Task: estimate the PBEsol at r²SCAN's lattice result for the H interstitial in zircon-type hafnium orthosilicate (defect charge +1, C1 point symmetry).
Answer: H–O bond length at the defect 1.026 Å and d(H···O) from the defect H to the closest acceptor it faces 1.754 Å

Task: estimate the r2SCAN result for a complex of a missing Hf atom and the H interstitial in baddeleyite-type hafnium dioxide (defect charge -3, C1 point symmetry).
Answer: H–O bond length at the defect 0.986 Å, d(H···O) from the defect H to the closest acceptor it faces 1.821 Å and net spin magnetic moment 0 μ_B

Q: What does RPBE at r²SCAN's lattice give for a complex of an O-for-F substitution and the H interstitial in α-calcium difluoride (C3v-symmetric defect, net charge 0)?
A: The H–O bond length at the defect is 0.968 Å and the d(H···F) from the defect H to the closest acceptor it faces is 2.304 Å.

Task: estimate the r2SCAN result for O on S's site next to interstitial H in 2H-MoS2 [P63/mmc] (2H polytype, at the measured lattice, charge +1, C3v symmetry).
Answer: H–O bond length at the defect 0.974 Å and net spin magnetic moment 0 μ_B

Q: What does RPBE at r²SCAN's lattice give for a complex of an Al-for-Y substitution and the H interstitial in cubic yttrium(III) oxide [#206] (defect charge +1, C1 point symmetry) (remark: the structure may be metastable in r2SCAN)?
A: The H–O bond length at the defect is 0.995 Å, the d(H···O) from the defect H to the closest acceptor it faces is 1.768 Å and the mean Al–O distance (defect Al to 4 O neighbours) is 1.858 Å.

Task: estimate the r2SCAN result for a complex of a Sn-for-Si substitution and the H interstitial in α-quartz silicon dioxide [#154] (defect charge +1, C1 point symmetry).
Answer: H–O bond length at the defect 0.991 Å, d(H···O) from the defect H to the closest acceptor it faces 2.008 Å and net spin magnetic moment 0 μ_B

Task: estimate the HSE06 at r²SCAN's lattice result for interstitial H in rutile GeO2 [P42/mnm] (charge +1, Cs symmetry).
Answer: H–O bond length at the defect 0.985 Å and d(H···O) from the defect H to the closest acceptor it faces 1.937 Å

Task: estimate the PBEsol at r²SCAN's lattice result for a complex of a Cl-for-O substitution and the H interstitial in monoclinic zirconium oxide (q = +2, 3-coordinate O site, point group C1).
Answer: H–O bond length at the defect 0.993 Å and d(H···O) from the defect H to the closest acceptor it faces 1.903 Å

Task: estimate the r2SCAN result for a complex of the F interstitial and the H interstitial in InGaZnO₄ (indium gallium zinc oxide) [#10] (row-type Ga/Zn arrangement, net charge: 0, defect symmetry: C1).
Answer: defect bond length d_H-O from a single-k-point calculation in the 84-site supercell 0.968 Å, H···F distance from the defect's H to the nearest acceptor it faces (84-site supercell, single k-point) 2.026 Å, defect bond length d_F-Ga from a single-k-point calculation in the 84-site supercell 1.928 Å and net spin magnetic moment 0 μ_B

Task: estimate the r2SCAN result for F on O's site next to interstitial H in anatase TiO2 [I41/amd] (charge +2, C1 but nearly Cs symmetry) (remark: the defect's name may not fit its relaxed structure).
Answer: H–O bond length at the defect 0.976 Å, d(H···O) from the defect H to the closest acceptor it faces 2.131 Å, mean F–Ti distance (defect F to 2 Ti neighbours) 2.071 Å and net spin magnetic moment 0 μ_B

Task: estimate the PBEsol at r²SCAN's lattice result for a complex of a missing Ga atom and the H interstitial in β-gallia (q = -1, 4-coordinate Ga site, point group Cs).
Answer: H–O bond length at the defect 0.991 Å and d(H···O) from the defect H to the closest acceptor it faces 2.115 Å

Q: What does PBEsol at r²SCAN's lattice give for the H interstitial in rhombohedral perovskite lanthanum aluminum oxide (defect charge +1, C1 point symmetry)?
A: The H–O bond length at the defect is 1.006 Å and the d(H···O) from the defect H to the closest acceptor it faces is 1.679 Å.

Task: estimate the PBEsol at r²SCAN's lattice result for Zn on In's site next to interstitial H in bixbyite In2O3 [Ia-3] (charge 0, C1 symmetry).
Answer: H–O bond length at the defect 1.036 Å and d(H···O) from the defect H to the closest acceptor it faces 1.563 Å

Task: estimate the PBEsol at r²SCAN's lattice result for the H interstitial in hexagonal lanthanum(III) oxide (q = +1, point group Cs) (remark: the structure may be metastable in r2SCAN).
Answer: H–O bond length at the defect 0.994 Å and d(H···O) from the defect H to the closest acceptor it faces 1.917 Å

Task: estimate the r2SCAN result for Sc on Hf's site next to interstitial H in HfZrO4 [Pc] (polar orthorhombic phase, Hf and Zr in alternate (001) planes, charge +1, C1 symmetry).
Answer: H–O bond length at the defect 0.976 Å, d(H···O) from the defect H to the closest acceptor it faces 1.871 Å and net spin magnetic moment 1 μ_B

Q: What does RPBE at r²SCAN's lattice give for a complex of a Ga-for-Al substitution and the H interstitial in sapphire (aluminium oxide) (defect charge +1, C1 point symmetry)?
A: The H–O bond length at the defect is 1.003 Å and the d(H···O) from the defect H to the closest acceptor it faces is 1.712 Å.